transition-state theory on optB88-vdW//r2SCAN+rVV10 predicts that trichloro(cyclopentadienyl)hafnium adsorbed on a full inhibitor layer of butanethiol (bound by BuSH + OH* → C4H9S* + H2O; 3.3 per nm²) on amorphous HfO2 with 6.7 OH/nm² (1.19 nm² surface unit cell, gas-phase pressure of 10 Pa) (remark: not checked against measurements; one patch of a glass that a learned potential made; with estimated vibrations) has a log10 θeq of the intact molecule at 250 °C, neglecting reactions of -0.7.
transition-state theory on rev-vdW-DF2//r2SCAN+rVV10 predicts that (1-ethyl-1,4-cyclohexadiene)(ethylbenzene)ruthenium adsorbed on a full inhibitor layer of trimethoxy(propyl)silane (bound by Si(nPr)(OMe)3 + H* → SiC5H13O2* + CH4O; 2.8 per nm²) on amorphous SiO2 with 4.1 OH/nm² (1.45 nm² surface unit cell, gas-phase pressure of 10 Pa) (remark: not checked against measurements; one patch of a glass that a learned potential made; the slab has a lower form; with estimated vibrations) has a log10 θeq of the intact molecule at 250 °C, neglecting reactions of -9.9.
transition-state theory on optB88-vdW//r2SCAN+rVV10 predicts that MoO2Cl2 adsorbed on a full inhibitor layer of 1,3-diisopropylimidazol-2-ylidene (bound by IiPr → C9H15N2* + ½ H2; 1.7 per nm²) on clean TiN(100) (1.78 nm² surface unit cell, gas-phase pressure of 10 Pa) (remark: not checked against measurements; its electronic state is in doubt; with estimated vibrations) has a log10 θeq of the intact molecule at 400 °C, neglecting reactions of 0.0.